Calculated properties

| crystal | space group | case | theory | result |
|---|---|---|---|---|
| IrSbSe₄ | C2/m, #12 | (1 0 0) surface, Se termination above Se and IrSb | r²SCAN+rVV10 | surface relaxation Δz of the outer Se atoms (relative to the slab center, outward positive) 0.00 angstrom |
| Sr₅InGe₂ | I4/mcm, #140 | (0 0 1) surface, half a plane of In termination above 2 Sr | r2SCAN | surface relaxation Δz of the outer In atoms (relative to the slab center, outward positive) -0.42 angstrom |
| Ti₄CrSi₃ | I4/mcm, #140 | (1 0 0) surface, Ti termination above Si | r2SCAN | surface relaxation Δz of the outer Ti atoms (relative to the slab center, outward positive) -0.06 angstrom |
| rubidium auride (RbAu) | Pm3̄m, #221 | (1 0 0) surface, half a plane of Au termination above Rb | r2SCAN | surface relaxation Δz of the outer Au atoms (relative to the slab center, outward positive) -0.43 angstrom |
| Ni20AlB14 | Fm-3m | (100) surface, ending in B over 4 B | r2SCAN | surface relaxation Δz of the outer B atoms (relative to the slab center, outward positive) -0.51 angstrom |
| double perovskite La₂NiRuO₆ | - | (1 0 1̄) surface, 2 O termination above O | r2SCAN | surface relaxation Δz of the outer O atoms (relative to the slab center, outward positive) -0.21 angstrom |
| BiIrS | P2₁3, #198 | (1 0 0) surface, BiS termination above Ir | r2SCAN | surface relaxation Δz of the outer S atoms (relative to the slab center, outward positive) -0.16 angstrom; surface relaxation Δz of the outer Bi atoms (relative to the slab center, outward positive) 0.09 angstrom |
| ε-Ag₃Sn | Pmmn, #59 | (0 0 1) surface, AgSn termination above 2 Ag | r2SCAN | surface relaxation Δz of the outer Ag atoms (relative to the slab center, outward positive) -0.21 angstrom; surface relaxation Δz of the outer Sn atoms (relative to the slab center, outward positive) -0.04 angstrom |
| tungstic oxide (WO₃) | P2₁2₁2₁, #19 | (0 0 1) surface, O termination above WO₂ | r2SCAN | surface relaxation Δz of the outer O atoms (relative to the slab center, outward positive) 0.18 angstrom |
| MgSn₂O₃ | Pnma, #62 | (1 0 0) surface, O termination above O and Sn | r2SCAN | surface relaxation Δz of the outer O atoms (relative to the slab center, outward positive) -0.26 angstrom |
| CuAlS2 | P-4m2 | (112) surface, ending in CuAlS2 over CuAlS2 | r2SCAN | surface relaxation Δz of the outer Al atoms (relative to the slab center, outward positive) -0.58 angstrom; surface relaxation Δz of the outer Cu atoms (relative to the slab center, outward positive) -0.50 angstrom |
| MgGa₂SiAs₄ | I4̄2m, #121 | (0 0 1) surface, half a plane of Ga termination above 2 As | r2SCAN | surface relaxation Δz of the outer Ga atoms (relative to the slab center, outward positive) -1.21 angstrom |
| Sc₆GeTe₃Se₂ | C2/m, #12 | (0 1 0) surface, Sc₂TeSe termination above Sc₂GeTe | r2SCAN | surface relaxation Δz of the outer Sc atoms (relative to the slab center, outward positive) -0.23 angstrom; surface relaxation Δz of the outer Se atoms (relative to the slab center, outward positive) 0.04 angstrom; surface relaxation Δz of the outer Te atoms (relative to the slab center, outward positive) 0.21 angstrom |
| europium dicarbide (EuC₂) | I4/mmm, #139 | (1 1 0) surface, EuC₂ termination above EuC₂ | r2SCAN | surface relaxation Δz of the outer Eu atoms (relative to the slab center, outward positive) -0.09 angstrom; surface relaxation Δz of the outer C atoms (relative to the slab center, outward positive) 0.03 angstrom |
| Sc₄ZrN₅ | Immm, #71 | (0 1 0) surface, Sc₄ZrN₅ termination above Sc₄ZrN₅ | r2SCAN | surface relaxation Δz of the outer N atoms (relative to the slab center, outward positive) -0.03 angstrom; surface relaxation Δz of the outer Sc atoms (relative to the slab center, outward positive) -0.07 angstrom; surface relaxation Δz of the outer Zr atoms (relative to the slab center, outward positive) -0.12 angstrom |
| SrCo2As2 | I4/mmm | (101) surface, ending in As over Co | r2SCAN | surface relaxation Δz of the outer As atoms (relative to the slab center, outward positive) 0.08 angstrom |